vdW-DF-cx gives La4MgIn3 intermetallic (R-3m, rhombohedral) (remark: doubtful: it includes the strain energy of another functional's geometry) a ΔH_f of -0.43 eV/atom.